Computed values

At the r²SCAN level, La2YGa (Cmcm, orthorhombic) shows a maximum ρλ over the transport axes of 41.4 ×10⁻¹⁶ Ω m² and a current spin polarization of 23 %.

At the r²SCAN level, Ca6InGa2 (Immm, orthorhombic) shows a maximum ρλ over the transport axes of 38.3 ×10⁻¹⁶ Ω m² and a current spin polarization of -7 %.

According to r²SCAN, Mg2AlSi2 (P-1, triclinic) has a maximum ρλ over the transport axes of 25.1 ×10⁻¹⁶ Ω m².

According to r²SCAN, V6BP2 (P-62m) has a maximum ρλ over the transport axes of 24.3 ×10⁻¹⁶ Ω m².

According to r²SCAN, NbV2Mo6 (P-1) has a maximum ρλ over the transport axes of 9.58 ×10⁻¹⁶ Ω m².

At the r²SCAN level, ScTi2Ru3 (P4/mmm, tetragonal) shows a maximum ρλ over the transport axes of 14.7 ×10⁻¹⁶ Ω m².

At the r²SCAN level, RhPd2Bi4 (C2/m, monoclinic) shows a maximum ρλ over the transport axes of 22.4 ×10⁻¹⁶ Ω m².

According to r²SCAN, Ba2ZnIn3Al4 (P-4m2, tetragonal) has a maximum ρλ over the transport axes of 71.8 ×10⁻¹⁶ Ω m².

According to r²SCAN, HfTaNb6 (Amm2, orthorhombic) has a maximum ρλ over the transport axes of 7.67 ×10⁻¹⁶ Ω m².

According to r²SCAN, Pd2Ag13 (P-1, triclinic) has a maximum ρλ over the transport axes of 12.8 ×10⁻¹⁶ Ω m².

At the r2SCAN+rVV10 level, La2AsBr2 (P-3m1, trigonal) shows a maximum ρλ over the transport axes of 941 ×10⁻¹⁶ Ω m².

At the r²SCAN level, Mg8Ga3Sn2 (Cmmm, orthorhombic) shows a maximum ρλ over the transport axes of 46.3 ×10⁻¹⁶ Ω m².

According to r²SCAN, ZrNiSiP (P4/nmm) has a maximum ρλ over the transport axes of 46.3 ×10⁻¹⁶ Ω m² and a current spin polarization of 13 %.

At the r²SCAN level, CrMnAlB2 (Amm2, orthorhombic) shows a maximum ρλ over the transport axes of 79.7 ×10⁻¹⁶ Ω m².

According to r2SCAN+rVV10, BaP5 (P21/m) has a maximum ρλ over the transport axes of 125 ×10⁻¹⁶ Ω m².

At the r²SCAN level, Rb5Cd2Tl11 (Amm2, orthorhombic) shows a maximum ρλ over the transport axes of 541 ×10⁻¹⁶ Ω m².

According to r²SCAN, Mg3AgZn2 (Cmmm, orthorhombic) has a maximum ρλ over the transport axes of 10.9 ×10⁻¹⁶ Ω m².

At the r²SCAN level, Zr3NiPt2Zn2Al (Amm2, orthorhombic) shows a maximum ρλ over the transport axes of 41.9 ×10⁻¹⁶ Ω m².

At the r²SCAN level, Ca4PtZn (C2/c, monoclinic) shows a maximum ρλ over the transport axes of 31.1 ×10⁻¹⁶ Ω m².

At the r²SCAN level, HfFeAs (P4/nmm, tetragonal) shows a maximum ρλ over the transport axes of 36.1 ×10⁻¹⁶ Ω m².

At the r²SCAN level, Zr2VPtN (P4/mmm, tetragonal) shows a maximum ρλ over the transport axes of 168 ×10⁻¹⁶ Ω m².

At the r²SCAN level, orthorhombic Cr3C2 shows a maximum ρλ over the transport axes of 60.1 ×10⁻¹⁶ Ω m².

According to r²SCAN, ScCo12B6 (R-3m, rhombohedral) has a maximum ρλ over the transport axes of 15.8 ×10⁻¹⁶ Ω m² and a current spin polarization of 51 %.

According to r²SCAN, Zr5Te4 (I4/m) has a maximum ρλ over the transport axes of 27.1 ×10⁻¹⁶ Ω m².